Simulation summary

formula	space group	theory	remark	result
SnAg4In3	P-6m2	PET-OMat-S (machine-learned potential)	without LO-TO splitting	highest-frequency Γ mode without LO–TO splitting 136 cm^-1
BeMg7Se8	P3m1	PET-OMat-S+D3(BJ) (machine-learned potential)	-	V/N 24.5 Å^3/atom
L21 GaCu2Sc	-	BEEF-vdW	-	enthalpy of formation -0.37 eV per atom
CdZnPb2As4	I-4	DFT (PBEsol)	-	enthalpy of formation 0.05 eV per atom